Calculated properties

W15RhB16 in C2
functional: r²SCAN
net magnetization: 0.00 μB/atom

Cs<sub>2</sub>CaF<sub>4</sub> in I4/mmm
functional: r2SCAN+U ΔSCF, scaled to measurement
est. first 4f-to-5d transition energy of Ce(III) in absorption: 3.98 eV